First-principles data

KBrCl6 (space group C2/m, No. 12) | B1WC | calculated smallest direct gap: 3.060 eV
La3NbO7 (space group Pnma), +2.4% biaxial strain in the (100) plane, other dimensions held | r²SCAN | calculated smallest direct gap: 3.528 eV